CaIn$_{2}$SiGe (C2/m) | PBEsol | average distance from Ge to its 7 nearest neighbors 2.880 Å | average distance from Si to its 7 nearest neighbors 2.869 Å